Computed values

[r²SCAN] Li3MgV8O16 in Cm: maximum atom-resolved spin moment = 1.890 μB
[HSE] CdCu3O4 in #156: maximum atom-resolved spin moment = 0.785 μB
[GGA-PBEsol] TlCrS2 in #166 (remark: not the ground state): maximum atom-resolved spin moment = 2.551 μB
[GGA-PBEsol] MnCr2O4 in I41md, +1.5% biaxial strain in the (100) plane: maximum atom-resolved spin moment = 4.218 μB, energy relative to the unstrained structure = 3.468 meV/atom, half-trace of the in-plane stress tensor (compression negative) = 3.841 GPa
[GGA-PBE] Cd3MnAs2I2 in #156, under uniaxial strain of +2% in the [1-100] direction: maximum atom-resolved spin moment = 4.114 μB
[HSE] MnZnS2 in #8, ε_biax = -2% in the (010) plane: maximum atom-resolved spin moment = 4.329 μB
[GGA-PBE] LaCo4B4 in #86: maximum atom-resolved spin moment = 0.000 μB
[GGA-PBE] Li8VO6 in #148, ε_biax = +0.75% in the (0001) plane: maximum atom-resolved spin moment = 1.066 μB